Simulation summary

formula; symmetry; case; theory; result; experiment
Zr2Mo2CrC5; No. 160; -2% uniaxial deformation along [0001]; PBEsol; "density of states within about 0.2 eV of the Fermi energy 0.427 states/eV per atom; electron spin polarization in an energy window around EF 28.28 %; largest local magnetic moment (spin contribution) 1.468 Bohr magnetons; energy relative to the unstrained structure 4.994 meV atom⁻¹; tension-positive uniaxial stress -7.439 GPa"; -
V3B2; No. 127; +1.6% equibiaxial strain in (001), other strain components zero; PBEsol; "density of states within about 0.2 eV of the Fermi energy 0.405 states/eV per atom; energy relative to the unstrained structure 9.764 meV atom⁻¹; mean in-plane stress (negative in compression) 10.01 GPa"; -
CrF3; No. 221; -; r2SCAN; "density of states within about 0.2 eV of the Fermi energy 0.518 states/eV per atom; average vF 2.311 10⁵ m/s; electron spin polarization in an energy window around EF 99.70 %; largest local magnetic moment (spin contribution) 3.070 Bohr magnetons"; CrF3 (R-3c): ordered moment 3 μB (for Cr, 4.2 K)
Ru2NiAl3; No. 123; -; AM05; density of states within about 0.2 eV of the Fermi energy 0.572 states/eV per atom; -